At the harmonic transition-state theory on rev-vdW-DF2 level, the reaction Ru(cymene)(tmm)* → Ru(cyclo[C(CH(CH3)2)CHCHC(CH2)CHCH])(tmm)* + H* on Ru(0001) precovered with 7.5 NH per nm² (1.59 nm² cell, cymene: p-cymene, tmm: trimethylenemethane) (remark: this method missed its lab check on clean surfaces' barriers; the layer has a lower arrangement that the search missed; any barrier to entering the layer is left out; may be too fast, as any rise to the separated fragments isn't counted) shows a log10(s_r) at 300 °C, with s_r the reactive sticking coefficient without blocking by the layer of -3.1.